Calculated properties

L12 MnNi3, cadmium replacing manganese, 1 of 8 replaced / HSE06 (remark: doubtful: it includes the strain energy of another functional's geometry) / substitutional energy: 1.48 eV
rhombohedral Sb2Se2Te (#166), silver replacing antimony, 1 of 14 replaced / LDA (remark: doubtful: it includes the strain energy of another functional's geometry) / substitutional energy: 0.76 eV
TiWN (I41md), P substituting for N, 1 in 10 / r²SCAN+rVV10 / substitutional energy: 3.72 eV
Mn2VPO7 (Cm), Zn substituting for Mn, 1 in 8 / optPBE-vdW (remark: doubtful: it includes the strain energy of another functional's geometry) / substitutional energy: 0.33 eV
rhombohedral Nb2Mn3Pt (#166), silver replacing platinum, 1 of 4 replaced / r2SCAN / substitutional energy: 2.62 eV
orthorhombic BaLaCuS3 (#62), zinc replacing copper, 1 of 8 replaced / r²SCAN+SOC (remark: doubtful: it includes the strain energy of another functional's geometry) / substitutional energy: 0.39 eV
L12 Pt3Ag (Pm-3m), Ti substituting for Ag, 1 in 8 / mBEEF (remark: doubtful: it includes the strain energy of another functional's geometry) / substitutional energy: -4.51 eV
orthorhombic Zr2Pt2AlBi (#43), cobalt replacing platinum, 1 of 8 replaced / r2SCAN / substitutional energy: 2.32 eV
HfZr2Se2Te4 (P1), I substituting for Te (site 1 of 4), 1 in 16 / PET-MAD-S 1.6 (machine-learned potential) (remark: doubtful: it includes the strain energy of another functional's geometry) / substitutional energy: -0.49 eV
tetragonal Ca4MgAg5 (#123), cadmium replacing magnesium, 1 of 4 replaced / LDA (remark: doubtful: it includes the strain energy of another functional's geometry) / substitutional energy: 0.21 eV
monoclinic Sn2PtS6 (#12), bromine replacing sulfur (next to 1 Pt and 2 Sn), 1 of 18 replaced / MACE-MPA-0+D3(BJ) (machine-learned potential) / substitutional energy: -0.07 eV
cubic Ti6Pt7Al16 (#225), silicon replacing aluminum (13-fold site), 1 of 16 replaced / r2SCAN / substitutional energy: 1.25 eV
rhombohedral Cr5Al8 (#160), germanium replacing aluminum (next to 9 Al and 3 Cr), 1 of 16 replaced / PBEsol / substitutional energy: 0.29 eV
tetragonal MgYSn2 (#123), lithium replacing magnesium, 1 of 8 replaced / r2SCAN / substitutional energy: -0.35 eV
anti-ReO3 tricopper nitride, germanium replacing nitrogen, 1 of 8 replaced / PET-MAD-S 1.6+D3(BJ) (machine-learned potential) / substitutional energy: 1.39 eV
Ti2Pd3In (P-3m1), Au substituting for Pd (next to 1 In, 6 Pd and 7 Ti), 1 in 18 / PBEsol / substitutional energy: 0.31 eV
wurtzite gallium mononitride (#186), arsenic replacing gallium, 1 of 18 replaced / LDA (remark: doubtful: it includes the strain energy of another functional's geometry) / substitutional energy: 4.05 eV
rhombohedral La4AgZn2Al (#166), gallium replacing aluminum, 1 of 4 replaced / PET-OMat-S (machine-learned potential) / substitutional energy: -0.44 eV
trigonal ordered Hf0.75Zr0.25S1.75Te0.25 (#156), selenium replacing sulfur (site 4 of 7), 1 of 28 replaced / r²SCAN+D3(BJ) / substitutional energy: 0.50 eV
cubic perovskite BaNbO3 (#221), cadmium replacing niobium, 1 of 8 replaced / rMS-RPBEl (remark: doubtful: it includes the strain energy of another functional's geometry) / substitutional energy: 2.80 eV
γ-TeO2 (P212121), As substituting for O (next to 1 Te), 1 in 16 / r²SCAN+D3(BJ) (remark: doubtful: it includes the strain energy of another functional's geometry) / substitutional energy: 4.26 eV
D03-ordered triiron aluminide, ruthenium replacing iron (next to 8 Fe), 1 of 24 replaced / PBEsol / substitutional energy: 0.69 eV
trigonal ZrTaCSn (#164), nitrogen replacing carbon (next to 6 Zr), 1 of 8 replaced / PBEsol / substitutional energy: -1.75 eV
rhombohedral In3Te4 (#166), tin replacing indium (site 1 of 2), 1 of 12 replaced / optPBE-vdW (remark: doubtful) / substitutional energy: 0.10 eV
Cu2CdSnTe4 (I-42m), I substituting for Te, 1 in 16 / PBEsol / substitutional energy: 0.12 eV
monoclinic CsSrN9 (#15), carbon replacing nitrogen (site 2 of 5), 1 of 36 replaced / HSE06 / substitutional energy: 2.51 eV
rhombohedral moly disulfide, selenium replacing molybdenum, 1 of 12 replaced / vdW-DF2 (remark: doubtful: it includes the strain energy of another functional's geometry) / substitutional energy: 5.59 eV
thortveitite (scandium pyrosilicate) (#12), niobium replacing scandium, 1 of 6 replaced / PET-OMat-S (machine-learned potential) / substitutional energy: 4.86 eV
orthorhombic osmium(IV) bromide (#65), iron replacing osmium, 1 of 6 replaced / r²SCAN+rVV10 / substitutional energy: -1.34 eV
L12 TaCo3 (Pm-3m), Hf substituting for Co, 1 in 24 / LDA (remark: doubtful: it includes the strain energy of another functional's geometry) / substitutional energy: 1.38 eV
wurtzite boron nitride, gallium replacing boron, 1 of 36 replaced / LDA (remark: doubtful: it includes the strain energy of another functional's geometry) / substitutional energy: 4.69 eV
orthorhombic Zn2GaNO2 (#36), germanium replacing gallium, 1 of 6 replaced / LDA (remark: doubtful: it includes the strain energy of another functional's geometry) / substitutional energy: 1.24 eV